Calculated properties

Calculations on hydrogen interstitial near the interface between monoclinic HfO2(001) and amorphous SiO2 (1.5 Å into the amorphous SiO2 from interface 1, bonded to 1 O at charge +1, bonded to 1 Si at charge -1) with r²SCAN (remark: one site in one model; a metastable level in HSE06; the H stays a proton, with its electrons on the stack's own atoms; the same calculation in HSE06 missed its lab check) yield a transition level above valence band of monoclinic HfO2 (+1/0) of 4.40 eV and a transition level above valence band of monoclinic HfO2 (0/-1) of 2.18 eV.